DFT results

Calculations on a surface Zn atom (bonded to 3 O, and to O of the adsorbate; 0.9 Å below the adsorbate-free surface's top heavy atom) beside the adsorbed product of the step O-AlMeCl* + H2O → O-AlCl(OH)* + CH4 (earlier: AlMe2Cl monomer binds at O-H and loses Me as CH4) on amorphous InGaZnO4 surface at a coverage of 6.9 OH per nm² (coverage 0.86 per nm²) with PBEsol ΔSCF on r2SCAN+rVV10 geometries (remark: its lab check passed, but had no case like this; one small patch, and a learned potential made the glass; the surface is metastable, as it has a lower form; the product may have lower forms) yield a Zn 2p3/2 chemical shift referenced to the substrate's own Zn 2p3/2 line of 0.63 eV.